compound; symmetry; system; functional; result
GaAl3N3P; #38; -; DFT-HSE06; "computed smallest direct gap 0.405 eV; hole mass (harmonic mean over directions) 0.335 m_e"
MoRu2Ni2; #107; +4.5% [001]/[110] shear strain; DFT-r2SCAN; computed band gap 0.00 eV